First-principles data

gas-phase reaction InMe3(SMe2) → InMe3 + Me2S / a collision-limit estimate on PBE0-D3(BJ) (remark: not checked against measurements) / upper limit of log10 k∞ (k∞ in s⁻¹) at 200 °C 11.6 / upper limit of log10 k∞ (k∞ in s⁻¹) at 300 °C 12.6
gas-phase reaction TaCl → Ta + Cl / a collision-limit estimate on ωB97M-V//PBE0-D3(BJ) (remark: not checked against measurements; spin-orbit coupling is treated only roughly; a ground state's spin is unsure; the program warned about an electronic state) / upper limit of log10 k∞ (k∞ in s⁻¹) at 200 °C -29.7 / upper limit of log10 k∞ (k∞ in s⁻¹) at 300 °C -22.0 / upper limit of log10 k∞ (k∞ in s⁻¹) at 400 °C -16.5
gas-phase reaction In(SiH3)3 → In(SiH3)2 + SiH3 / a collision-limit estimate on ωB97M-V//PBE0-D3(BJ) (remark: not checked against measurements) / upper limit of log10 k∞ (k∞ in s⁻¹) at 200 °C -10.0 / upper limit of log10 k∞ (k∞ in s⁻¹) at 300 °C -5.0 / upper limit of log10 k∞ (k∞ in s⁻¹) at 400 °C -1.5
gas-phase reaction MoCl4(NMe2) → MoCl3(NMe2) + Cl / a collision-limit estimate on PBE0-D3(BJ) (remark: not checked against measurements) / upper limit of log10 k∞ (k∞ in s⁻¹) at 200 °C -8.4 / upper limit of log10 k∞ (k∞ in s⁻¹) at 300 °C -4.0 / upper limit of log10 k∞ (k∞ in s⁻¹) at 400 °C -0.9
gas-phase reaction [Li(OEt)]2 → 2 Li(OEt) / a collision-limit estimate on ωB97M(2)//PBE0-D3(BJ) (remark: not checked against measurements) / upper limit of log10 k∞ (k∞ in s⁻¹) at 200 °C -7.5 / upper limit of log10 k∞ (k∞ in s⁻¹) at 300 °C -2.9 / upper limit of log10 k∞ (k∞ in s⁻¹) at 400 °C 0.3
gas-phase reaction SbH2(OMe) → SbH2 + OMe / a collision-limit estimate on CCSD(T)//PBE0-D3(BJ) (remark: not checked against measurements) / upper limit of log10 k∞ (k∞ in s⁻¹) at 200 °C -11.7 / upper limit of log10 k∞ (k∞ in s⁻¹) at 300 °C -6.5 / upper limit of log10 k∞ (k∞ in s⁻¹) at 400 °C -2.9
the gas-phase reaction [ScF3]2 → 2 ScF3 / a collision-limit estimate on PBE0-D3(BJ) (remark: not checked against measurements) / upper limit of log10 k∞ (k∞ in s⁻¹) at 200 °C -7.2 / upper limit of log10 k∞ (k∞ in s⁻¹) at 300 °C -2.7 / upper limit of log10 k∞ (k∞ in s⁻¹) at 400 °C 0.4
gas-phase reaction BCl2(OH) → BCl(OH) + Cl / a collision-limit estimate on ωB97M-V//PBE0-D3(BJ) (remark: not checked against measurements) / upper limit of log10 k∞ (k∞ in s⁻¹) at 200 °C -39.2 / upper limit of log10 k∞ (k∞ in s⁻¹) at 300 °C -29.4 / upper limit of log10 k∞ (k∞ in s⁻¹) at 400 °C -22.5
gas-phase reaction GaH2Me → GaH2 + Me / a collision-limit estimate on ωB97M-V//PBE0-D3(BJ) (remark: not checked against measurements) / upper limit of log10 k∞ (k∞ in s⁻¹) at 200 °C -17.0 / upper limit of log10 k∞ (k∞ in s⁻¹) at 300 °C -10.9 / upper limit of log10 k∞ (k∞ in s⁻¹) at 400 °C -6.6
gas-phase reaction PCl2(hmds) → PCl2 + hmds, hmds: bis(trimethylsilyl)amido / a collision-limit estimate on ωB97M(2)//PBE0-D3(BJ) (remark: not checked against measurements) / upper limit of log10 k∞ (k∞ in s⁻¹) at 200 °C -19.3 / upper limit of log10 k∞ (k∞ in s⁻¹) at 300 °C -12.3 / upper limit of log10 k∞ (k∞ in s⁻¹) at 400 °C -7.4
gas-phase reaction NiCl2(NCMe) → NiCl2 + MeCN, NCMe: acetonitrile / a collision-limit estimate on CCSD(T)//PBE0-D3(BJ) (remark: not checked against measurements; the program warned about an electronic state) / upper limit of log10 k∞ (k∞ in s⁻¹) at 200 °C 3.5 / upper limit of log10 k∞ (k∞ in s⁻¹) at 300 °C 5.6 / upper limit of log10 k∞ (k∞ in s⁻¹) at 400 °C 7.0
the gas-phase reaction SbEt → Sb + Et / a collision-limit estimate on ωB97M(2)//PBE0-D3(BJ) (remark: not checked against measurements) / upper limit of log10 k∞ (k∞ in s⁻¹) at 200 °C -4.8 / upper limit of log10 k∞ (k∞ in s⁻¹) at 300 °C -1.1 / upper limit of log10 k∞ (k∞ in s⁻¹) at 400 °C 1.5
gas-phase reaction Si(NCO)(NMe2)3 → Si(NMe2)3 + NCO / a collision-limit estimate on r²SCAN-D4//PBE0-D3(BJ) (remark: not checked against measurements) / upper limit of log10 k∞ (k∞ in s⁻¹) at 200 °C -36.3 / upper limit of log10 k∞ (k∞ in s⁻¹) at 300 °C -26.6 / upper limit of log10 k∞ (k∞ in s⁻¹) at 400 °C -19.8
gas-phase reaction InCl(NMe2)2 → InCl(NMe2) + NMe2 / a collision-limit estimate on ωB97M(2)//PBE0-D3(BJ) (remark: not checked against measurements; a structure keeps a stray imaginary mode) / upper limit of log10 k∞ (k∞ in s⁻¹) at 200 °C -4.8 / upper limit of log10 k∞ (k∞ in s⁻¹) at 300 °C -0.3 / upper limit of log10 k∞ (k∞ in s⁻¹) at 400 °C 2.8
gas-phase reaction ZnCl(OtBu) → Zn(OtBu) + Cl / a collision-limit estimate on ωB97M(2)//PBE0-D3(BJ) (remark: not checked against measurements) / upper limit of log10 k∞ (k∞ in s⁻¹) at 200 °C -31.4 / upper limit of log10 k∞ (k∞ in s⁻¹) at 300 °C -23.0 / upper limit of log10 k∞ (k∞ in s⁻¹) at 400 °C -17.1
the gas-phase reaction Mo(C6H6)(CO)3 → Mo(CO)3 + C6H6 / a collision-limit estimate on PBE0-D3(BJ) (remark: not checked against measurements) / upper limit of log10 k∞ (k∞ in s⁻¹) at 200 °C -8.9 / upper limit of log10 k∞ (k∞ in s⁻¹) at 300 °C -4.1 / upper limit of log10 k∞ (k∞ in s⁻¹) at 400 °C -0.7
gas-phase reaction RuCpCl(CO)2 → RuCpCl(CO) + CO / a collision-limit estimate on CCSD(T)//PBE0-D3(BJ) (remark: not checked against measurements) / upper limit of log10 k∞ (k∞ in s⁻¹) at 200 °C 2.1 / upper limit of log10 k∞ (k∞ in s⁻¹) at 300 °C 4.9 / upper limit of log10 k∞ (k∞ in s⁻¹) at 400 °C 6.8
gas-phase reaction Sc(nPr)Cl2 → ScCl2 + nPr / a collision-limit estimate on PBE0-D3(BJ) (remark: not checked against measurements) / upper limit of log10 k∞ (k∞ in s⁻¹) at 200 °C -10.8 / upper limit of log10 k∞ (k∞ in s⁻¹) at 300 °C -5.5 / upper limit of log10 k∞ (k∞ in s⁻¹) at 400 °C -1.8
gas-phase reaction ZnMe(SMe) → ZnMe + SMe / a collision-limit estimate on PBE0-D3(BJ) (remark: not checked against measurements) / upper limit of log10 k∞ (k∞ in s⁻¹) at 200 °C -17.9 / upper limit of log10 k∞ (k∞ in s⁻¹) at 300 °C -11.7 / upper limit of log10 k∞ (k∞ in s⁻¹) at 400 °C -7.3
gas-phase reaction Sc(SiMe3)3 → Sc(SiMe3)2 + SiMe3 / a collision-limit estimate on ωB97M-V//PBE0-D3(BJ) (remark: not checked against measurements) / upper limit of log10 k∞ (k∞ in s⁻¹) at 200 °C -3.3 / upper limit of log10 k∞ (k∞ in s⁻¹) at 300 °C 0.8 / upper limit of log10 k∞ (k∞ in s⁻¹) at 400 °C 3.6
the gas-phase reaction CF → C + F / a collision-limit estimate on ωB97M-V//PBE0-D3(BJ) (remark: not checked against measurements) / upper limit of log10 k∞ (k∞ in s⁻¹) at 200 °C -45.8 / upper limit of log10 k∞ (k∞ in s⁻¹) at 300 °C -35.1 / upper limit of log10 k∞ (k∞ in s⁻¹) at 400 °C -27.5
gas-phase reaction AsH2(NHtBu) → AsH2 + NHtBu / a collision-limit estimate on r²SCAN-D4//PBE0-D3(BJ) (remark: not checked against measurements) / upper limit of log10 k∞ (k∞ in s⁻¹) at 200 °C -5.9 / upper limit of log10 k∞ (k∞ in s⁻¹) at 300 °C -1.6 / upper limit of log10 k∞ (k∞ in s⁻¹) at 400 °C 1.5
gas-phase reaction Te(SiH3)2 → Te(SiH3) + SiH3 / a collision-limit estimate on ωB97M(2)//PBE0-D3(BJ) (remark: not checked against measurements; spin-orbit coupling is treated only roughly) / upper limit of log10 k∞ (k∞ in s⁻¹) at 200 °C -11.9 / upper limit of log10 k∞ (k∞ in s⁻¹) at 300 °C -6.7 / upper limit of log10 k∞ (k∞ in s⁻¹) at 400 °C -3.0
the gas-phase reaction GaCl2(dmae) → GaCl2 + dmae, dmae: 2-dimethylaminoethoxo / a collision-limit estimate on ωB97M-V//PBE0-D3(BJ) (remark: not checked against measurements; unsure, as CCSD(T) disagrees) / upper limit of log10 k∞ (k∞ in s⁻¹) at 200 °C -30.4 / upper limit of log10 k∞ (k∞ in s⁻¹) at 300 °C -21.5 / upper limit of log10 k∞ (k∞ in s⁻¹) at 400 °C -15.2